GaBP2 [R3m, #160] | WC (remark: doubtful: the gap is so narrow that the bands may be inverted) | hole effective mass m_h* harmonically averaged over directions: 0.258 m_e
Cd2Hg2S3Te [P3m1, #156] | MACE-MPA-0 (machine-learned potential) (remark: without LO-TO splitting) | highest-frequency Γ mode without LO–TO splitting: 256 cm-1
Pb2SnTiO6 [Pm] | WC | electron effective mass: 0.57 m_e
Pb7C [Amm2, #38] | PW91 | volume: 34 Å3/atom